Simulation summary

## beta-Ga2O3 in C2/m, Cl on O's site next to Mg on Ga's site, in its lowest form at each charge
DD-r²SCAN results
remark: the supercell may bias an open shell's anisotropy; not checked against measurements
linear strain dependence of the formation energy under in-plane biaxial tension on (001), defect charge +1, Fermi level pinned at the valence band edge: -165 meV/%
formation energy strain slope, uniaxial tension ∥ [100], q = +1, E$_F$ − E$_{VBM}$ = 0: -27 meV/%

## amorphous multicomponent oxide with In, Ga and Zn cations in a mole ratio of 2:1:2, O atom (bonded to 2 In and 1 Zn; to 2 In, 1 Ga and 1 Zn without the defect; 2.26 Å from the defect) at an O vacancy (charge +2; the missing O was bonded to 3 In; nearest metals In at 2.3 Å, In at 2.4 Å, In at 2.5 Å, Zn at 3.2 Å and In at 3.4 Å)
LAK on r²SCAN geometries results
remark: such values missed their lab check; a learned potential made the glass; includes a lasting rearrangement of the glass
¹⁷O quadrupolar coupling constant C_Q: 5.22 MHz

## amorphous GaZnO_x (Ga/Zn = 2/1), O atom (neighbours Ga at 1.87 Å (which has 4 O), Ga at 1.94 Å (4 O), Zn at 2.06 Å (3 O), Zn at 2.07 Å (5 O); 3.0 Å from the defect) at an O vacancy (charge 0; the missing O was bonded to 2 Ga and 1 Zn; nearest metals Zn at 1.3 Å, Ga at 1.6 Å, Ga at 2.8 Å, Ga at 3.2 Å and Ga at 3.5 Å)
r²SCAN results
remark: such values missed their lab check; a learned potential made the glass; includes a lasting rearrangement of the glass
¹⁷O quadrupolar coupling constant C_Q: -2.98 MHz
EFG tensor asymmetry: 0.36

## N$_2$H$_4$ adsorbate on Rh(111) with an existing adlayer of 1.9 C5H4Me per nm², simulation cell of 1.57 nm² in the surface plane
RPBE//rev-vdW-DF2 results
remark: the same calculation in rev-vdW-DF2 missed its lab check on clean surfaces; the clean surface's cell may differ in width
E$_{ads}$ − E$_{ads}$(clean surface), positive if weaker: 0.33 eV

## CaF$_2$(111) surface, ligand transfer F* + Hacac → acac* + HF, which hands acac to a top Ca atom (originally bonded to 7 F), lateral cell area of 1.52 nm²
transition-state theory on r²SCAN+rVV10 results
remark: this method missed its lab check on barriers; a lower path may exist; the products lie above the transition state
log10 of the reaction rate per free site (s⁻¹) from the gas at 1 Torr and 150 °C: 1.3
log10 of the reaction rate per free site (s⁻¹) from the gas at 1 Torr and 250 °C: 1.0
log10 of the reaction rate per free site (s⁻¹) from the gas at 1 Torr and 350 °C: 0.8
lg(k/s⁻¹) at 150 °C, reactant already adsorbed: 4.5
lg(k/s⁻¹) at 250 °C, reactant already adsorbed: 6.0
lg(k/s⁻¹) at 350 °C, reactant already adsorbed: 7.1

## amorphous In-Ga-Zn oxide (In:Ga:Zn = 2:1:3), O atom (bonded to 1 In, 1 Ga and 2 Zn; 2.50 Å from the defect) at an O vacancy holding two H (charge +2; as one H on metal and a hydroxyl; the missing O was bonded to 3 In and 1 Zn; nearest metals In at 2.1 Å, In at 2.1 Å, Zn at 2.5 Å, In at 2.6 Å and Zn at 3.2 Å)
r²SCAN results
remark: not checked against measurements; a learned potential made the glass; without the cell's charged background, about 0.2 eV higher per unit of positive charge; with the core hole its sign may differ
O 1s binding energy shift in the initial-state approximation, relative to the O mean in the pristine film: 0.22 eV
initial-state ΔBE(O 1s) vs. the same atom without the defect: 0.11 eV

## molybdenum in Im-3m, Ru-S complex formed by replacing two Mo atoms with one Ru and one S, supercell of 108 sites, pair 3.00 Å apart on sites 2.73 Å apart, no host atom adjacent to both
r²SCAN results
V$_{rel}$(pair) − ΣV_rel(isolated defects): 0.0 Å^3
max. displacement of a matrix atom: 0.05 Å
q$_{Bader}$(Ru): -0.76 e
shortest Ru-Mo interatomic distance: 2.67 Å
distance of the ruthenium atom from its nominal lattice position: 0.04 Å
q$_{Bader}$(S): -1.02 e

## periclase (magnesium monoxide), Ti replacing Mg complexed with H in an interstitial position, charge -1, spin 1, about C3v symmetry, nucleus: Ti with 1 H at 1.69 Å and 6 O at 2.23 to 2.25 Å, part of the defect and with the most spin
HSE results
site spin magnetisation (Voronoi-cell integration): 1.632 electrons
s-orbital spin population in the atom's PAW sphere: 0.009 electrons
p-orbital spin population in the atom's PAW sphere: 0.012 electrons
N$_d$↑ − N$_d$↓ in the atom's PAW sphere: 1.562 electrons

## hafnium metal in P6$_3$/mmc, vacancy-assisted Be migration, occupying the Hf lattice site, associated with a missing Hf atom
r²SCAN results
remark: not checked against measurements
migration energy in the (001) plane: 0.90 eV
upper bound on the migration barrier for three-dimensional diffusion: 1.04 eV
E$_{saddle}$,max (solute hops) − E$_{min}$ (solute–vacancy pair): 0.90 eV
vacancy–solute binding energy, positive for attraction: 0.00 eV

## bixbyite diindium trioxide in Ia-3, Zn replacing In complexed with H in an interstitial position, ground-state configuration in each charge state
HSE results
remark: the supercell may bias an open shell's anisotropy; not checked against measurements
lowest (most negative or least positive) strain derivative of the formation energy among defect orientations, (001) biaxial tension, charge state +1, Fermi level at the valence band maximum: -36 meV/%
maximum dE_f/dε over defect orientations for biaxial tensile strain in the (001) plane, q = +1, E$_F$ at the VBM: 47 meV/%
strain sensitivity of the defect formation energy under [110] uniaxial tensile stress, signed minimum over orientations (q = +1, Fermi level at VBM): -19 meV/%
max. dE_f/dε over orientations (uniaxial stress ∥ [110], tensile ε > 0, q = +1, E$_F$ = E$_{VBM}$): 30 meV/%

## amorphous InGaO_x (In/Ga = 3/1), Ga atom (bonded to 6 O at 1.93 to 2.15 Å), quenched sample no. 5, free of defects
HSE06 on r²SCAN geometries results
remark: such values missed their lab check; a learned potential made the glass
nuclear quadrupole coupling constant C_Q of ⁷¹Ga: 10.0 MHz

## gaseous SnH2(NH3), name: amminedihydridotin
binary-encounter-Bethe (BEB) theory on G0W0 levels//ωB97X-D3(BJ) results
remark: not checked against measurements
total electron-impact ionization cross section at 50 eV: 9.51 Å²
total electron-impact ionization cross section at 70 eV: 9.30 Å²
total electron-impact ionization cross section at 100 eV: 8.49 Å²
total electron-impact ionization cross section at 200 eV: 6.21 Å²
total electron-impact ionization cross section at 500 eV: 3.44 Å²
total electron-impact ionization cross section at 1000 eV: 2.03 Å²

## amorphous SiC:H with a hydrogen content of 42 at.% (simulation cell Si$_{40}$C$_{44}$H$_{60}$), reaction Si-Si + HBr → Si-Br + H-Si of one molecule with one Si-Si bond, at one 2.39 Å bond picked as typical, with the attacked Si bonded to 1 H, 2 C and 1 Si, and the leaving Si to 2 C and 2 Si at angles of 95°, 115° and 130° to the bond, at the transition state
r²SCAN+rVV10 results
remark: the glass is a bond-switching model; the highest of 2 saddles
imaginary frequency ν‡ with the rest of the glass network frozen: 850 cm^-1
Si(attacked)–Si(leaving) distance: 2.56 Å
internuclear distance r between the attacked silicon and the bromine of the attacking molecule: 2.99 Å
separation between the incoming molecule's Br and the transferred H: 1.91 Å
leaving Si–transferred H separation: 2.01 Å

## interstitial H in amorphous Ga-Sn-Zn-O with an Ga:Sn:Zn atomic ratio of 1:2:4, Fermi level at the conduction band edge, relative to ½H$_2$
r²SCAN results
remark: a learned potential made the glass; not checked against measurements
site-to-site standard deviation of the formation energy in charge state +1: 0.21 eV
site-to-site standard deviation of the formation energy in charge state -1: 0.33 eV
site-to-site standard deviation of the defect formation energy (q = -1, hydride only for q = -1): 0.30 eV

## reaction TaCp(NH)(CO)2* → TaCp(CO)2* + NH* on N-terminated ε-TaN(10-11)
harmonic transition-state theory on rev-vdW-DF2 results
remark: this method missed its lab check on barriers; the barrier may be far too high, as the path may not begin at the reactant's lowest pose; only an estimate, as no saddle converged
log10(k$_1$/s⁻¹), forward step, T = 200 °C: 6.0
log10(k$_1$/s⁻¹), forward step, T = 300 °C: 7.2
log10(k$_1$/s⁻¹), forward step, T = 400 °C: 8.1

## O_i near the SiO$_2$/Al$_{0.25}$Ga$_{0.75}$N interface, both polar faces of Al$_{0.25}$Ga$_{0.75}$N, 2.4 Å into the Al0.25Ga0.75N from interface 2, the N face, (000-1), of Al0.25Ga0.75N against SiO2, bonded to 2 Al + 2 Ga at charge +2, bonded to 2 Al + 1 Ga at charge -2, Fermi level at the VBM of Al0.25Ga0.75N, against O2 molecules
HISS results
remark: one site in one model; includes a wider rearrangement of the stack; not converged with the cell's size; an unsure charge correction; not checked against measurements
E^f (q = -2): 6.04 eV

## amorphous InZnO_x (In/Zn = 1/5), Zn atom (bonded to 4 O at 1.92 to 1.99 Å), quenched sample no. 3, free of defects
HSE06 on r²SCAN geometries results
remark: such values missed their lab check; a learned potential made the glass
QCC C_Q for Zn-67: -9.8 MHz

## Si$_{0.5}$Ge$_{0.5}$(001)-(2×1) at the Si in-plane lattice parameter (ε = −2.0%), otherwise clean, reaction CH2* → CH* + H* (decomposition of an adsorbed fragment; the group's H moves to a surface Si atom that is two bonds from its site) bridging the two atoms of one dimer (Si and Si), 2.36 nm² slab cell
r²SCAN+rVV10 results
remark: this method missed its lab check on barriers; one random arrangement of the alloy
reaction barrier: 2.05 eV
backward reaction barrier: 1.55 eV

## amorphous multicomponent oxide with In, Ga and Zn cations in a mole ratio of 2:3:1, O atom (bonded to 4 In; 2.73 Å from the defect) at interstitial H (charge -1; as H on metal; nearest metals In at 1.8 Å, In at 2.1 Å, Ga at 2.7 Å, Ga at 2.8 Å and In at 3.2 Å)
LAK on r²SCAN geometries results
remark: such values missed their lab check; a learned potential made the glass; the structure isn't a minimum in HSE06; usually not the lowest form at this charge; includes a lasting rearrangement of the glass
¹⁷O quadrupolar coupling constant C_Q: 1.17 MHz

## rearranged form of amorphous HfO2 with F, then modified (added HF: 1.7 per nm²), recoil ejection of H2O from the surface, kick along the outward normal to the group H2O as a whole, which has 1 O-Hf bond to the surface and whose O lies 0.58 Å below the highest atom, 1.19 nm² cell at 0 K
r²SCAN molecular dynamics results
remark: not checked against measurements; a learned potential made the glass
residual outward E$_{trans}$ of escaped H$_2$O (est., E$_{recoil}$ = 2.806 eV): 1.13 eV

## α-cristobalite SiO$_2$(101) with 4.9 Q3 silanols (single Si-OH) per nm², reaction O-Co(C5H5)* + H2S → O-Co(SH)* + CpH (co-reactant's ligand exchange; following O-H* + CoCp2 → O-Co(C5H5)* + CpH; the grafted Co is bonded to one O and one OH of the surface), 1.63 nm² slab cell
HSE06-D3(BJ)//r²SCAN+rVV10 results
remark: r2SCAN+rVV10 missed its lab check on barriers; a higher saddle may lie on the way; a spin crossing wasn't calculated; its electronic state is in doubt; the reference surface isn't in its lowest form
transition-state energy relative to the separated reactants: 0.14 eV

## fluorinated silica glass (SiOF) at 7 at.% F (simulated as Si$_{36}$F$_8$O$_{68}$), reaction Si-O + H2S → Si-SH + H-O of one molecule with one Si-O bond, a single 1.63 Å bond, picked for its low product energy, between the attacked Si (bound to 4 O) and the leaving O (bound to 2 Si, bond angle 128°)
r²SCAN+rVV10 results
remark: this method missed its lab check on reaction energies; the glass is a bond-switching model
reaction Gibbs energy at 25 °C and 1 bar partial pressure of each gas: 0.69 eV
reaction Gibbs energy at 400 °C and 1 bar partial pressure of each gas: 1.28 eV
reaction Gibbs energy at 900 °C and 1 bar partial pressure of each gas: 2.01 eV

## P42/nmc tetragonal ZrO$_2$, Zn on 3.12% of cation sites, compensating O vacancies on 1.56% of O sites, in-plane lattice fixed to the polar phase's (001) plane at 0% biaxial strain, most stable orientation of this phase, one Zr$_{31}$ZnO$_{63}$ special quasirandom structure
GGA-PBEsol results
remark: the same calculation in r2SCAN+rVV10 missed its lab check
relative energy (polar Pca2_1 film = 0): 18.8 meV per formula unit

## the gas-phase ligand exchange SiH2(OCH3)2 + BH3 → SiH3OCH3 + BH2OCH3
r²SCAN-D4//ωB97X-D3(BJ) results
remark: not checked against measurements
enthalpy of reaction at 298 K: -44.8 kJ/mol

## antiparallel bilayer of CdI$_2$-type ZnBr$_2$ on SnS$_2$ with AbC BaC stacking, bottom-up stacking notation, uppercase anions, strained into a commensurate 1×1 cell
optB86b-vdW results
remark: not checked against measurements
energy of the valence band top measured from the vacuum level above: -6.837 eV
CBM vs. vacuum (top surface): -5.331 eV

## F-covered Si(100)-p(2×1) with all dimers doubly occupied (one F per dimer Si), surface Si atom (bonded to 3 Si, and to Ru of the adsorbate; 2.6 Å below the adsorbate-free surface's top heavy atom) beside reacted RuO4 (split into O2Ru (on Si) and 2 × O (on Si)), surface coverage 0.85 nm⁻²
HSE06 ΔSCF on r²SCAN+rVV10 geometries results
remark: its lab check passed, but had no case like this; other products may be lower
BE(Si 2p3/2) relative to E$_{vac}$ of the surface prior to adsorption (single-line experimental calibration): 105.93 eV
ΔE$_B$(Si 2p3/2) relative to the substrate line: 0.21 eV

## zinc blende gallium monophosphide in F-43m, Na replacing Ga, net charge -2 e
r²SCAN + T-matrix results
remark: not checked against measurements; the defect's scattering is probably a little low; a charged defect's resonance can depend on the cell's size
lowest phonon scattering resonance frequency (sharp or broad) from phase-shift analysis: 2.2 THz

## aqueous peracetic acid–HF oxidation of the Si–Si bond of SiH$_2$F–SiH$_3$ as a molecular model of silicon, extra explicit H2O: 3, etchant: 1 M and preassociated, oxidation: multistep
PBE0-D3(BJ)/SMD//B3LYP-D4 results
remark: this method missed its lab check
Gibbs free energy of association of the separated reactants into the reactant complex at 25 °C: 18.6 kJ/mol
Gibbs free energy change for forming the intermediate adduct from the separated reactants at 25 °C: 33.6 kJ/mol
relative free energy ΔG of transition state 2 (3 H transfers accompanying Si–O formation and rupture of Si–Si and O–O) at 25 °C with the separated reactants taken as zero: 62.7 kJ/mol
product-complex free energy at 25 °C, referenced to the free reactants: -493.0 kJ/mol

## an O vacancy with added H near the interface of amorphous HfO2 on amorphous InGaZnO4, 6.3 Å into the amorphous InGaZnO4 from interface 1
r²SCAN results
remark: one site in one model; one charge is only metastable; the glass itself may hold the carrier; the passivant doesn't stay bonded at the defect; includes a wider rearrangement of the stack; its depth differs with its charge; the same calculation in HSE06 missed its lab check
E$_t$ − E$_v$ (+3/+1), a-InGaZnO$_4$: 1.53 eV

## the gas-phase protolysis TiCpCl3 + HI → TiCl3I + CpH
ωB97X-D3(BJ) results
entropy change of the reaction at 298 K and 1 bar: 20.0 J/(mol K)
zero-point energy correction to the reaction enthalpy: 7.5 kJ/mol

## GaAlAs2 (P-4m2) with Si on 6.25% of the As sites (1.4×10²¹ cm⁻³), ordered alloy, periodic array of neutral dopants, at the undoped r2SCAN lattice, no spin-orbit coupling
HSE06 on r²SCAN geometries results
remark: not checked against measurements
band velocity at the Fermi surface normalized to the undoped band's (corrected for the dopant array's band folding): 1.03
unfolded-band spectral weight at k$_F$: 75 %
site-projected band weight on Si (Fermi surface): 11 %
replaced-atom character of the undoped band at the Fermi surface: 4.8 %

## bare p(2×2) buckled-dimer (100) surface of germanium modified by adding 6.3 HF per square nanometer, recoil ejection of HF from the surface, single-trajectory MD, 1.415 eV outward-normal recoil of the intact HF, which has no covalent bonds to the surface and F outermost, 1.28 nm² cell, 0 K
r²SCAN molecular dynamics results
remark: may be off, as the trajectory didn't conserve energy well
largest slab-atom displacement at the moment the ejected HF comes clear: 1.60 Å